Simulation summary

When CO adsorbed on Mo(111) is calculated with rev-vdW-DF2 (remark: this method missed its lab check on binding energies), the adsorption Gibbs free energy ΔG_ads(T, p) at T = 200 °C and p = 10 Pa, harmonic approximation is -0.86 eV, the adsorption Gibbs free energy ΔG_ads(T, p) at T = 300 °C and p = 10 Pa, harmonic approximation is -0.62 eV and the adsorption Gibbs free energy ΔG_ads(T, p) at T = 400 °C and p = 10 Pa, harmonic approximation is -0.38 eV.
We ran RPBE//rev-vdW-DF2 on EtCpH/Ru(10-15) (EtCpH: 1-ethylcyclopentadiene) (remark: the same calculation in rev-vdW-DF2 missed its lab check on binding energies) and found that its adsorption Gibbs free energy ΔG_ads(T, p) at T = 200 °C and p = 10 Pa, harmonic approximation is 0.05 eV, its adsorption Gibbs free energy ΔG_ads(T, p) at T = 300 °C and p = 10 Pa, harmonic approximation is 0.35 eV and its adsorption Gibbs free energy ΔG_ads(T, p) at T = 400 °C and p = 10 Pa, harmonic approximation is 0.64 eV.
We ran rev-vdW-DF2 on CH3Cl* on Si-terminated t-MoSi2(112) (remark: this method missed its lab check on binding energies) and found that its adsorption Gibbs free energy ΔG_ads(T, p) at T = 200 °C and p = 10 Pa, harmonic approximation is 0.66 eV, its adsorption Gibbs free energy ΔG_ads(T, p) at T = 300 °C and p = 10 Pa, harmonic approximation is 0.86 eV and its adsorption Gibbs free energy ΔG_ads(T, p) at T = 400 °C and p = 10 Pa, harmonic approximation is 1.05 eV.